First-principles data

Task: estimate the HSE06 result for Fe3Zn (R-3m, #166).
Answer: total magnetic moment per atom 2.16 μB per atom

Task: estimate the B1WC result for AgAlSnS4 (I-4) (+1.6% biaxial strain in the (001) plane, other dimensions held).
Answer: calculated band gap Eg 2.60 eV

Q: What does PBEsol give for BaPt3Cu2 (P6/mmm, #191)?
A: The volume per atom is 17.6 Å3/atom.

Task: estimate the PBEsol result for SrCa3N2Br2 (Pm, #6).
Answer: K0 57 GPa

Task: estimate the HSE06 result for V3Ge2Sn (P3m1, #156) (remark: doubtful).
Answer: calculated band gap Eg 0.00 eV

Q: What does r2SCAN give for Mg4Se3O5 (R3, #146) (remark: doubtful: the cell and its end members may not have kept one structure)?
A: The excess enthalpy over a mechanical mixture of Pa-3 MgO2 and Pa-3 MgSe2 is 123.4 meV atom⁻¹.

Q: What does PBEsol+DMFT give for ilmenite NiTiO3 (R-3) (-1.5% uniaxial strain along [0001]) (remark: not the ground state)?
A: The max. long-lived d moment (PM state) is 1.852 μB and the maximum short-time (τ = 0) d-shell moment is 1.896 μB.

Task: estimate the SCAN result for Sn2CuIn (P4/mmm, #123).
Answer: density of states N(E) averaged over approximately EF ± 0.2 eV 0.402 states/eV per atom

Task: estimate the LDA result for LaLu3S4F4 (Imm2, #44) (remark: doubtful: it includes the strain energy of another functional's geometry).
Answer: enthalpy of formation -3.09 eV/atom

Task: estimate the r2SCAN result for Mg3Zn2Te5 (I-4m2) (+2.25% uniaxial strain along [001], other dimensions held).
Answer: average nearest-neighbour interatomic distance 2.739 angstrom, minimum first-shell distance around Te 2.694 angstrom and distance from tellurium to the furthest atom in its first coordination sphere 2.808 angstrom

Q: What does PBEsol give for YInO2S (P4mm, #99) (remark: doubtful)?
A: The hole conductivity effective mass (directional harmonic mean) is 0.660 m0.

Q: What does r2SCAN give for Mg6PbO8 (Fm-3m, #225) (remark: without LO-TO splitting)?
A: The highest phonon wavenumber at q = 0 (without LO–TO splitting) is 601 1/cm.

Task: estimate the r2SCAN+rVV10 result for InGaS2 (I4/mcm).
Answer: density of states N(E) averaged over approximately EF ± 0.4 eV 0.073 states/eV per atom

Task: estimate the r2SCAN result for Ga4Al2P3As3 (P-4m2).
Answer: lattice parameter a 3.937 angstrom, c lattice constant 16.67 angstrom, mass density 4.179 g/cm^3 and average nearest-neighbour interatomic distance 2.396 angstrom

Q: What does DSH give for pyrite FeS2 (Pa-3, #205) (P = 15 GPa)?
A: The calculated lowest direct bandgap is 2.556 eV.

Task: estimate the rVV10 result for Ni4TeS3 (Pm) (+1.5% uniaxial strain along [100]).
Answer: density of states N(E) averaged over approximately EF ± 0.2 eV 0.807 states/eV per atom, total energy per atom referenced to zero strain 1.025 meV atom⁻¹ and uniaxial normal stress (compression negative) 1.150 GPa

Q: What does r2SCAN give for TaMo2W3 (P4/mmm, #123)?
A: The bulk resistivity at room temperature is 5.6 μΩ cm.

Task: estimate the HSE12s+SOC result for Ba2CoAgC (P4/mmm, #123) (P = 1.5 GPa) (remark: doubtful: the cells may be in different spin or electronic states, so their differences needn't come from the stated change).
Answer: density of states N(E) averaged over approximately EF ± 0.2 eV 0.539 states/eV per atom

Q: What does PBEsol give for TaMnRh2 (P4/mmm, #123) (remark: without LO-TO splitting)?
A: The highest phonon wavenumber at q = 0 (without LO–TO splitting) is 250 1/cm.

Task: estimate the OFR2 result for Ge4Si3C (P3m1, #156).
Answer: volume per atom 18.9 Å3/atom

Task: estimate the B3LYP result for GaBr2I (C2/m, #12) (P = 4 GPa).
Answer: calculated band gap Eg 4.00 eV

Q: What does r2SCAN give for Sc4PdAg (Cmmm)?
A: The enthalpy of formation is -0.35 eV/atom.

Q: What does HSE06 give for AuCu2PS4 (I-42m)?
A: The calculated band gap Eg is 1.87 eV.

Task: estimate the PET-OMat-S (machine-learned potential) result for Ba2Cd6BiSb (Amm2, #38).
Answer: lowest zone-centre optic mode frequency (negative when imaginary) 30.17 1/cm

Task: estimate the PBEsol result for Ag4Zn2Si2Se3S5 (P1, #1) (remark: doubtful).
Answer: direction-averaged optical dielectric constant 7.351 and isotropically averaged refractive index n(λ → ∞) 2.711

Q: What does r2SCAN give for Ga2Al3Sb3As2 (Imm2, #44)?
A: The enthalpy of formation is -0.36 eV/atom.

Q: What does r2SCAN give for Ti2SiC MAX phase?
A: The ab-plane electron-phonon resistivity at 300 K is 17.02 μΩ cm, the e-ph resistivity at 300 K (I ∥ c) is 18.77 μΩ cm, the λe-ph is 0.370 and the conduction-electron mean free path at 300 K is 7.800 nm.

Q: What does r2SCAN+rVV10 give for W2MoGeC4 (P3m1) (+1% biaxial strain in the (11-20) plane)?
A: The calculated band gap Eg is 0.00 eV.

Q: What does PBEsol give for TiAu3In2 (P4/mmm, #123)?
A: The density of states N(E) averaged over approximately EF ± 0.2 eV is 0.465 states/eV per atom, the spin polarization around the Fermi energy is 15.11 %, the Voigt–Reuss–Hill shear modulus is 14.13 GPa, the VRH Young's modulus is 40.69 GPa, the c11 is 130.9 GPa and the c12 is 99.59 GPa.

Q: What does LDA give for CsRbPb2STe2 (Cm)?
A: The conduction-band effective mass is 0.63 m0.

Task: estimate the r2SCANh result for MgZn5SSe5 (Cm, #8).
Answer: calculated band gap Eg 2.23 eV

Experiment gives unstrained AlN (zincblende, F-43m) a band gap of 5.34 eV.
Q: What does DD-RSH-CAM give for AlN (F-43m, #216) (under uniaxial strain of +4.5% in the [001] direction, other dimensions fixed)?
A: The calculated band gap Eg is 5.24 eV.